Simulation summary

cubic yttrium oxide, defect pair of a vacancy on the oxygen sublattice and a hydrogen interstitial, charge -1, C1 symmetry, local vibrational mode: the highest of 3
functional: DFT-r2SCAN
KE(defect H)/KE(mode): 0.98
angle between ⟨111⟩ and the displacement of the defect H atom: 15 °

zinc-blende GaP in F-43m, O on P's site next to a vacancy of Ga, charge -2, C3v symmetry, local vibrational mode: the highest of 2, 2-fold degenerate
functional: DFT-r2SCAN
remark: the cell may be too small
KE(defect O)/KE(mode): 0.85

β-silicon nitride in P6_3/m, No. 176, defect pair of a vacancy on the nitrogen sublattice and a hydrogen interstitial, N sublattice position coordinated by 3 Si atoms, mean separation 1.73 Å, total spin magnetization 0 μB (charge state +2), 1 μB (charge state +1)
functional: DD-r2SCAN
remark: one charge is never the lowest (negative U)
(2+/1+) defect level above the top of the valence band: 2.81 eV
(2+/1+) defect level below the bottom of the conduction band: 4.14 eV

zirconium diboride in P6/mmm, No. 191, antimony-on-boron substitution
functional: RPBE on r2SCAN geometries
remark: not checked against measurements; may not be converged with the cell's size
dissolution energy of Sb with elemental bulk Sb and B as reference states: 7.47 eV

F on O's site in amorphous Ga-Zn oxide (Ga:Zn = 5:1), charge +1, as a fluoride ion, with F bonded to Ga at 1.86 Å, Ga at 1.99 Å
functional: DFT-r2SCAN
remark: a learned potential made the glass; it settled at another place or with other bonds
highest harmonic vibrational frequency of the defect atoms (host fixed): 512 cm^-1
net charge on that F (Bader partitioning): -0.79 e

aqueous SnF3-OSn(OH)3 + F⁻ reaction (Sn–O cleavage, SnO2 cluster model), 3 additional explicit waters, etchant concentration 1 mol/L, via initial coordination of the entering group to the metal
functional: r2SCAN-D4/SMD//B3LYP-D4
remark: this method missed its lab check; includes the metal's uptake of water; the metal may hold too few waters; forms with a further bridge, which can be much lower, were left out
relative Gibbs energy of the pre-reactive complex (25 °C, separated reactants as zero): -173.8 kJ/mol
free energy of TS1 (Sn–F formation with H transfer) relative to the isolated reactants at 25 °C: -133.1 kJ/mol
Gibbs energy with respect to the infinitely separated reactants of the intermediate with the bond intact and a new group other than water coordinated to the metal at 25 °C: -215.9 kJ/mol
ΔG_PC relative to isolated reactants (T = 25 °C): -179.2 kJ/mol

Mg-substituted wurtzite AlN, 18.8% on cation sites, with 6.25% of N sites vacant to compensate, zero stress, single Al39Mg9N45 SQS, homogeneous polarization switching via the nonpolar h-BN-like phase
functional: HSE06 on r2SCAN+rVV10 geometries
calculated E_gap (at the transition state): 1.33 eV

indium phosphide, defect pair of a nitrogen-on-phosphorus substitution and a vacancy on the indium sublattice, charge -2, spin 1/2, about Cs symmetry, nucleus: P with 3 In at 2.52 to 2.53 Å, 3.99 Å from the atom with the most spin, mean of 2 alike
functional: PBEsol on HSE06 geometries
net spin within the atom's Voronoi cell: 0.035 electrons

cubic SiC (3C, F-43m) doped with 7.6×10²⁰ cm⁻³ Cd (1.56% of the Si sites), without spin-orbit coupling, periodic arrangement of neutral dopant atoms, undoped bulk r2SCAN cell dimensions
functional: TASK on r2SCAN geometries
remark: not checked against measurements; the valence band edge is ill-defined
calculated second-lowest minority-spin impurity band in the forbidden gap, mean energy relative to the valence band edge: 0.74 eV
calculated bottom of the second-lowest minority-spin impurity band in the forbidden gap, referenced to the valence band top: 0.64 eV
calculated E_top of the second-lowest minority-spin gap impurity band, referenced to E_V: 0.84 eV
occupancy of the second-lowest minority-spin band of impurity states in the forbidden gap: 4 %
Cd share of the second-lowest minority-spin impurity band in the gap: 18 %
neighbor-atom character around Cd of the second-lowest in-gap impurity band in the minority-spin channel: 38 %

(101) facet of SiO2 in the α-cristobalite phase capped with 4.9 Cl per nm², surface Si atom (bonded to 3 O, and to C of the adsorbate; 2.3 Å below the adsorbate-free surface's top heavy atom) beside reacted GaMe3 (split into C2H6ClGa (with Cl from the slab, with no bond to the surface) and CH3 (on Si)), adsorbate coverage of 0.61 per nm²
functional: HSE06 ΔSCF on r2SCAN+rVV10 geometries
remark: its lab check passed, but had no case like this; other products may be lower
Si 2p3/2 core-level binding energy (CLBE, from the surface's pre-adsorption vacuum level, aligned to one measured peak): 108.20 eV
silicon 2p3/2 core-electron binding energy shift (ΔCEBE) from the same level in the substrate: -0.87 eV

the gas-phase protolysis PtHCl(CO)2 + H2 → PtH2(CO)2 + HCl
functional: ωB97M-V//ωB97X-D3(BJ)
remark: this method missed its lab check on transition metals' reaction enthalpies
enthalpy change of the reaction at 298 K: 29.4 kJ/mol
ΔG_rxn (100 °C, 1 bar): 21.1 kJ/mol
ΔG_rxn (200 °C, 1 bar): 18.8 kJ/mol
ΔG_rxn (300 °C, 1 bar): 16.6 kJ/mol
ΔG_rxn (400 °C, 1 bar): 14.5 kJ/mol

gas-phase oxidative addition Ru(Me-amd)2(CO) + SiH2Cl2 → RuH(Me-amd)2(SiHCl2)(CO), Me-amd: N,N'-dimethylacetamidinate
functional: PBE0-D3(BJ)//ωB97X-D3(BJ)
remark: the same calculation in ωB97M-V missed its lab check on transition metals' reaction enthalpies; the bond is only partly broken in the product
enthalpy change of the reaction at 298 K: -139.3 kJ/mol

amorphous Ga-Zn-O with Ga:Zn = 1:2, O atom (bonded to 1 Ga and 2 Zn; 3.85 Å from the defect) at an O vacancy (charge +2; the missing O was bonded to 1 Ga and 3 Zn; nearest metals Zn at 2.3 Å, Zn at 2.8 Å, Zn at 3.3 Å, Zn at 3.3 Å and Zn at 3.6 Å)
functional: HSE06 on r2SCAN geometries
remark: such values missed their lab check; a learned potential made the glass; includes a lasting rearrangement of the glass
¹⁷O C_Q: 5.49 MHz

CCHCHCC(ads) → CHCHC(ads) + C2(ads) on η2-phase CuAl(001), Al/Cu-terminated, Miller indices referred to axes b < c < a
functional: RPBE//rev-vdW-DF2
remark: not checked against measurements
reaction energy for separately adsorbed reactants and products: 1.42 eV

amorphous form of Ga2O3, O atom (bonded to 3 Ga; 2.76 Å from the defect) at an O vacancy holding one H (charge +1; as H on metal; the missing O was bonded to 3 Ga; nearest metals Ga at 1.7 Å, Ga at 2.1 Å, Ga at 2.3 Å, Ga at 3.3 Å and Ga at 3.3 Å)
functional: DFT-r2SCAN
remark: such values missed their lab check; a learned potential made the glass
¹⁷O C_Q: 5.44 MHz
η (EFG): 0.27

atomic O adsorbed on Rh(211) precovered with 5.6 C per nm², 1.07 nm² cell
functional: optB88-vdW//rev-vdW-DF2
remark: the same calculation in rev-vdW-DF2 missed its lab check on clean surfaces; the surface itself rearranges; the layer has a lower arrangement that the search missed
formation energy ΔE_f with respect to gaseous H2O and H2: 0.16 eV
ΔΔE_ads vs. clean surface (positive = weaker binding): 0.12 eV

a-HfO2 with 6.7 surface OH sites per nm², band of the antisymmetric Hf-O stretch of OH bonded to two Hf (mixed with the bend of OH bonded to two Hf; the higher in wavenumber of 2 such; one mode per cell) at the reacting site before the step O-HfCl3* + H2O → O-HfCl2(OH)* + HCl (earlier: HfCl4 binds at O-H and loses Cl as HCl), cell covering 1.2 square nanometres
functional: r2SCAN+rVV10
remark: not checked against measurements; one small patch, and a learned potential made the glass; less sure, as it couples to atoms that were held
infrared intensity I_⊥ (per cell, field perpendicular to the surface plane): 25 km/mol

bare, unpassivated (111) Cu2O, C atom (in CH3; bonded to 3 H, and to Cu of the surface) of reacted Hf(MeCp)2Me(OMe) (split into C13H17HfO (on O) and CH3 (on Cu)), adsorbate coverage of 0.81 per nm²
functional: HSE06 ΔSCF on r2SCAN+rVV10 geometries
remark: not checked against measurements; another termination may be more stable; the surface is metastable, as it has a lower form; includes a rearrangement of the slab; other products may be lower
core-level C 1s binding-energy shift (relative to C bonded to 3 H and Hf in gaseous Hf(MeCp)2Me(OMe)): -0.32 eV

interstitial O near the interface of SiO2 on the polar faces of 4H-SiC, 2.2 Å into the 4H-SiC from interface 2, the C face, (000-1), of 4H-SiC against SiO2, bonded to 3 Si at charge +2, bonded to 1 C + 2 Si at charge -2
functional: DFT-HSE06
remark: one site in one model; includes a wider rearrangement of the stack; involves a charge that breaks a bond of the interface's own; the defect moves or rebonds away from this site; its depth differs with its charge; this method missed its lab check; includes rebonding
vertical (+1 → 0) level relative to the valence band maximum of 4H-SiC: 2.43 eV
structural relaxation energy after vertical charging, q = +1 to q = 0: 0.77 eV
configuration-coordinate difference ΔQ between the +1 and 0 charge states: 13.8 amu^½ Å

the aqueous cleavage of the Si-Si bond of Si(SiH3)F2-SiH3 (a cluster model of silicon) by water, 2 further explicit waters, in pure water, associative path
functional: ωB97M-V/SMD//B3LYP-D4
remark: this method missed its lab check
ΔG‡ component at 25 °C from the electronic energy in vacuum: 114.9 kJ/mol
implicit solvation contribution to the free energy barrier at 25 °C: -74.3 kJ/mol
zero-point energy contribution to the Gibbs free energy of activation at 25 °C: 5.2 kJ/mol
thermal enthalpy contribution to the Gibbs free energy of activation at 25 °C: -4.9 kJ/mol
activation entropy term −TΔS‡ at 25 °C: 51.7 kJ/mol

clean (111) surface of copper, Ta atom (in Cl4Ta; bonded to 4 Cl, and to 4 Cu of the surface) of the adsorbed product of the step TaCl5 → TaCl4* + Cl*, adsorbate coverage of 1.14 per nm²
functional: r2SCAN on r2SCAN+rVV10 geometries
remark: the product may have lower forms
ground-state Bader charge of Ta: 1.94 e
final-state Bader charge of Ta, including the core-hole charge: 1.41 e
number of electrons gained by the adsorbate on core-hole formation from Bader analysis, which overestimates the charge transfer: 1.29

ruthenium in P6_3/mmc, No. 194, one sulfur atom captured by a single vacancy, vacancy creation plus S insertion beside 9 Ru, H2S dissociating to supply S and give off H2
functional: DFT-r2SCAN
remark: not checked against measurements
heat of solution without zero-point correction: 2.08 eV
solution energy E_sol including zero-point energy: 1.98 eV

Al3Os2 in I4/mmm, No. 139
functional: PBEsol + non-self-consistent spin-orbit coupling on rescaled r2SCAN geometries
remark: not checked against measurements
bulk ballistic G/A along [1-1-1] (T = 300 K): 0.288 ×10¹⁵ S/m²

wurtzite GaN in P63mc, Be on Ga's site next to F on N's site, charge -1
functional: DFT-r2SCAN
mean QTAIM charge q(N) of 2 atoms 2.0 Å from the centre of the defect: -1.74 e
net atomic charge from Bader analysis for one N atom 2.3 Å from the center of the defect: -1.74 e
net atomic charge from Bader analysis for one Ga atom 2.7 Å from the center of the defect: 1.65 e
net atomic charge from Bader analysis for one N atom 2.9 Å from the center of the defect: -1.60 e
2-atom average QTAIM charge for the lower-valued of 2 kinds of Ga site 2.9 Å from the defect centre: 1.15 e
2-atom average QTAIM charge for the higher-valued of 2 kinds of Ga site 2.9 Å from the defect centre: 1.61 e